DFT results

When an F atom (bonded to Ta; accepting an H bond from N; one of 5 alike) of intact adsorbed TaF5 on β-Si3N4(0001) surface with 6.0 NH2 and 6.0 NH groups per nm² (adsorbed at a surface density of 0.67 × 10¹⁴ per cm²) is calculated with r2SCAN on r2SCAN+rVV10 geometries, the ground-state QTAIM charge of F is -0.69 e, the net Bader charge of the core-ionized fluorine atom, core-hole charge included is 0.03 e, the core-hole-induced increase in the adsorbate's Bader electron count (overestimates CT) is 0.14 and the range of initial-state F 1s core-level shifts among like atoms (max − min) is 0.33 eV.
When a surface F atom (bonded to 2 Hf; 1.6 Å below the surface's top heavy atom; one of 7 alike) of amorphous HfO2 with 6.7 F per nm² is calculated with r2SCAN on r2SCAN+rVV10 geometries (remark: one small patch, and a learned potential made the glass; the surface is metastable, as it has a lower form), the ground-state QTAIM charge of F is -0.74 e, the net Bader charge of the core-ionized fluorine atom, core-hole charge included is 0.00 e and the range of initial-state F 1s core-level shifts among like atoms (max − min) is 1.05 eV.
When an F atom (in C5H2F6O2; bonded to C; one of 6 alike) of reacted hexafluoroacetylacetone (enol) (turned into C6H5F6O2 (with CH3 from the slab, on Si)) on amorphous SiO2 surface at a coverage of 4.1 Si-CH3 groups per nm² (adsorbed at a surface density of 0.69 × 10¹⁴ per cm²) is calculated with r2SCAN on r2SCAN+rVV10 geometries (remark: one small patch, and a learned potential made the glass; other products may be lower), the ground-state QTAIM charge of F is -0.67 e, the net Bader charge of the core-ionized fluorine atom, core-hole charge included is 0.07 e, the core-hole-induced increase in the adsorbate's Bader electron count (overestimates CT) is 0.08 and the range of initial-state F 1s core-level shifts among like atoms (max − min) is 0.54 eV.